First-principles data

At the r2SCAN meta-GGA level, Zr2RuGe2 (P4/mbm) shows an E_f of -0.82 eV/atom. At the MACE-MPA-0 (machine-learned potential) level, tetragonal Ti2FeIr2CoAl2 (No. 115) shows a volume of 13.6 Å³ per atom. According to DFT (PBEsol), cubic Mn6PtAl (No. 200) has a single-crystal elastic constant C44 of 56.09 GPa, a largest local magnetic moment (spin contribution) of 0.548 μ_B, a Poisson's ratio ν_H in the Hill approximation of 0.355, a longitudinal sound velocity v_l (polycrystalline) of 6.057 km/s, a speed of sound (shear waves, polycrystal) of 2.869 km/s and a Debye temperature (elastic) of 426.4 K. At the DFT (PBEsol) level, orthorhombic W2S2TeSe (No. 44) shows a volume of 20.4 Å³ per atom.